Q: What does r2SCAN give for the (11-20) surface of Co2AgCu (R3m) (3.9 Å film)?
A: The magnetization M is 0.96 μB per atom.

Q: What does MACE-MPA-0 (machine-learned potential) give for a neutral vacancy on the Rb sublattice in Rb₂NiBr₄Cl₂ (I4/mmm) (36-atom cell, from the pure elements)?
A: The E_f is 4.32 eV.

Task: estimate the PET-OMAD-S (machine-learned potential) result for InGa2Al2P5 (I-4m2).
Answer: ΔH_f -0.42 eV atom⁻¹

Task: estimate the HSE06 result for AlPSSe3 (P1).
Answer: a-axis length 5.835 Å, b lattice parameter 5.938 Å and c-axis lattice parameter 6.090 Å

Task: estimate the r2SCAN result for Co₃Ga₄ (R-3m).
Answer: a-axis length 4.006 Å, c-axis lattice parameter 19.26 Å, density 8.481 g/cm^3, mean distance to the closest neighbouring atom 2.409 Å and minimum distance between any two atoms 2.384 Å

Q: What does N12 give for a Li dopant on a Na site (site 2 of 2) in KNa₂BiBr₆ (R3) (1 in 6)?
A: The computed maximum gap around the Fermi energy is 3.556 eV and the computed energy gap between occupied and unoccupied states is 3.556 eV.

Task: estimate the PBEsol result for Mn₂TiS₄ (C2/m).
Answer: magnetization M 0.80 μB per atom

Task: estimate the SOGGA result for Hg₅ZnTe₆ (Pmm2).
Answer: computed energy gap between occupied and unoccupied states 0.000 eV

Task: estimate the r2SCAN result for a slab model of the (10-10) surface of CaLa₂Te₃ (about 12 Å thick ({211} on the underlying cubic axes), with Lu for the outermost La).
Answer: density of electronic states g(E) within roughly 0.2 eV on either side of the Fermi level 0.539 states/eV per atom

Q: What does HSE06 give for a BaZnInGa₂(010) slab (Imm2) (11.3 Å film) (remark: doubtful: it includes the strain energy of another functional's geometry)?
A: The γ_surf is 0.71 J m⁻².

Task: estimate the HSE06 result for a TiNiAl₂(11-20) slab (P3m1) (9.8 Å film).
Answer: computed band-gap energy 0.00 eV

Q: What does BEEF-vdW give for a neutral vacancy on the Y sublattice in Y₂IrNiAl (Imm2) (30-atom cell, from the pure elements) (remark: doubtful: it includes the strain energy of another functional's geometry)?
A: The E_f is 2.79 eV.